Relaxed structures from a DFT study of a single Ru adatom at a B step (with a triangular microfacet), with In in every third site of its edge, of Ru(0001)

They can include metastable forms and reference structures, such as a clean host or a free molecule. Learned potentials proposed many of the starting structures, and made any amorphous part.

A clean slab (InRu107, net moment 0.2 μB), relaxed in r2SCAN+rVV10 with the first 54 atoms held:
108
Lattice="8.0898 0 0 0 19.1606 0 0 0 24.7" pbc="T T F"
Ru 1.348 0.453 2
Ru 4.045 0.453 2
Ru 6.742 0.453 2
Ru 1.348 11.552 2.346
Ru 4.045 11.552 2.346
Ru 6.742 11.552 2.346
Ru 0 2.73 2.518
Ru 2.697 2.73 2.518
Ru 5.393 2.73 2.518
Ru 0 13.829 2.864
Ru 2.697 13.829 2.864
Ru 5.393 13.829 2.864
Ru 1.348 5.007 3.037
Ru 4.045 5.007 3.037
Ru 6.742 5.007 3.037
Ru 1.348 16.106 3.382
Ru 4.045 16.106 3.382
Ru 6.742 16.106 3.382
Ru 0 7.284 3.555
Ru 2.697 7.284 3.555
Ru 5.393 7.284 3.555
Ru 0 18.383 3.901
Ru 2.697 18.383 3.901
Ru 5.393 18.383 3.901
Ru 1.348 9.561 4.074
Ru 4.045 9.561 4.074
Ru 6.742 9.561 4.074
Ru 1.348 1.499 4.419
Ru 4.045 1.499 4.419
Ru 6.742 1.499 4.419
Ru 0 11.838 4.592
Ru 2.697 11.838 4.592
Ru 5.393 11.838 4.592
Ru 0 3.776 4.937
Ru 2.697 3.776 4.937
Ru 5.393 3.776 4.937
Ru 1.348 14.116 5.11
Ru 4.045 14.116 5.11
Ru 6.742 14.116 5.11
Ru 1.348 6.053 5.456
Ru 4.045 6.053 5.456
Ru 6.742 6.053 5.456
Ru 0 16.393 5.629
Ru 2.697 16.393 5.629
Ru 5.393 16.393 5.629
Ru 0 8.33 5.974
Ru 2.697 8.33 5.974
Ru 5.393 8.33 5.974
Ru 1.348 18.67 6.147
Ru 4.045 18.67 6.147
Ru 6.742 18.67 6.147
Ru 1.348 10.608 6.493
Ru 4.045 10.608 6.493
Ru 6.742 10.608 6.493
Ru 2.697 1.807 6.668
Ru 5.394 1.806 6.668
Ru 8.089 1.806 6.668
Ru 2.697 12.891 7.018
Ru 5.403 12.9 7.006
Ru 8.08 12.9 7.006
Ru 1.348 4.067 7.19
Ru 4.045 4.067 7.19
Ru 6.742 4.069 7.19
Ru 1.347 15.184 7.53
Ru 4.046 15.184 7.53
Ru 6.742 15.18 7.538
Ru 2.697 6.338 7.694
Ru 5.395 6.346 7.698
Ru 8.088 6.346 7.698
Ru 2.697 17.442 8.036
Ru 5.396 17.45 8.036
Ru 8.087 17.45 8.036
Ru 1.347 8.622 8.222
Ru 4.046 8.622 8.222
Ru 6.742 8.623 8.218
Ru 1.35 0.562 8.562
Ru 4.043 0.562 8.562
Ru 6.742 0.559 8.558
Ru 0.011 10.893 8.737
Ru 2.697 10.908 8.702
Ru 5.383 10.893 8.737
Ru 0.001 2.878 9.092
Ru 2.697 2.868 9.084
Ru 5.392 2.878 9.092
Ru 1.344 13.219 9.238
Ru 4.049 13.219 9.238
Ru 6.742 13.214 9.303
Ru 1.34 5.128 9.532
Ru 4.053 5.128 9.532
Ru 6.742 5.108 9.53
Ru 2.697 15.45 9.697
Ru 5.394 15.464 9.709
Ru 8.089 15.464 9.709
Ru 0.014 7.418 10.05
Ru 2.697 7.389 10.038
Ru 5.379 7.418 10.05
Ru 1.349 17.775 10.21
Ru 4.045 17.775 10.21
Ru 6.742 17.773 10.21
Ru 1.327 9.611 10.552
Ru 4.066 9.611 10.552
Ru 6.742 9.687 10.558
Ru -0.001 0.773 10.682
Ru 2.697 0.77 10.686
Ru 5.394 0.773 10.682
Ru 5.465 11.863 11.043
Ru 8.018 11.863 11.043
In 2.697 11.987 11.427

A clean slab (InRu107), relaxed in RPBE with the first 54 atoms held:
108
Lattice="8.2032 0 0 0 19.4292 0 0 0 25.0463" pbc="T T F"
Ru 1.367 0.46 2.028
Ru 4.102 0.46 2.028
Ru 6.836 0.46 2.028
Ru 1.367 11.714 2.379
Ru 4.102 11.714 2.379
Ru 6.836 11.714 2.379
Ru 0 2.769 2.554
Ru 2.734 2.769 2.554
Ru 5.469 2.769 2.554
Ru 0 14.023 2.904
Ru 2.734 14.023 2.904
Ru 5.469 14.023 2.904
Ru 1.367 5.077 3.079
Ru 4.102 5.077 3.079
Ru 6.836 5.077 3.079
Ru 1.367 16.331 3.43
Ru 4.102 16.331 3.43
Ru 6.836 16.331 3.43
Ru 0 7.386 3.605
Ru 2.734 7.386 3.605
Ru 5.469 7.386 3.605
Ru 0 18.64 3.955
Ru 2.734 18.64 3.955
Ru 5.469 18.64 3.955
Ru 1.367 9.695 4.131
Ru 4.102 9.695 4.131
Ru 6.836 9.695 4.131
Ru 1.367 1.52 4.481
Ru 4.102 1.52 4.481
Ru 6.836 1.52 4.481
Ru 0 12.005 4.656
Ru 2.734 12.005 4.656
Ru 5.469 12.005 4.656
Ru 0 3.829 5.007
Ru 2.734 3.829 5.007
Ru 5.469 3.829 5.007
Ru 1.367 14.313 5.182
Ru 4.102 14.313 5.182
Ru 6.836 14.313 5.182
Ru 1.367 6.138 5.532
Ru 4.102 6.138 5.532
Ru 6.836 6.138 5.532
Ru 0 16.622 5.707
Ru 2.734 16.622 5.707
Ru 5.469 16.622 5.707
Ru 0 8.447 6.058
Ru 2.734 8.447 6.058
Ru 5.469 8.447 6.058
Ru 1.367 18.931 6.233
Ru 4.102 18.931 6.233
Ru 6.836 18.931 6.233
Ru 1.367 10.756 6.584
Ru 4.102 10.756 6.584
Ru 6.836 10.756 6.584
Ru 2.734 1.831 6.759
Ru 5.47 1.829 6.76
Ru 8.202 1.829 6.76
Ru 2.734 13.07 7.116
Ru 5.478 13.081 7.102
Ru 8.194 13.081 7.102
Ru 1.367 4.124 7.291
Ru 4.102 4.124 7.291
Ru 6.836 4.127 7.29
Ru 1.366 15.396 7.636
Ru 4.103 15.396 7.636
Ru 6.836 15.392 7.644
Ru 2.734 6.427 7.8
Ru 5.471 6.435 7.805
Ru 8.201 6.435 7.805
Ru 2.734 17.686 8.147
Ru 5.471 17.694 8.147
Ru 8.201 17.694 8.147
Ru 1.367 8.742 8.34
Ru 4.102 8.742 8.34
Ru 6.836 8.742 8.333
Ru 1.369 0.572 8.684
Ru 4.099 0.572 8.684
Ru 6.836 0.568 8.68
Ru 2.734 11.061 8.825
Ru 0.011 11.044 8.861
Ru 5.458 11.044 8.861
Ru 0.001 2.916 9.213
Ru 2.734 2.906 9.205
Ru 5.468 2.916 9.213
Ru 1.363 13.402 9.363
Ru 4.106 13.402 9.363
Ru 6.836 13.397 9.43
Ru 1.359 5.201 9.661
Ru 4.11 5.201 9.661
Ru 6.836 5.182 9.66
Ru 2.734 15.666 9.829
Ru 5.47 15.68 9.841
Ru 8.202 15.68 9.841
Ru 0.014 7.522 10.188
Ru 2.734 7.492 10.176
Ru 5.455 7.522 10.188
Ru 1.368 18.021 10.348
Ru 4.101 18.021 10.348
Ru 6.836 18.019 10.348
Ru 1.347 9.743 10.699
Ru 4.122 9.743 10.699
Ru 6.836 9.819 10.704
Ru -0.001 0.773 10.834
Ru 2.734 0.77 10.837
Ru 5.47 0.773 10.834
Ru 5.546 12.026 11.199
Ru 8.126 12.026 11.199
In 2.734 12.164 11.625
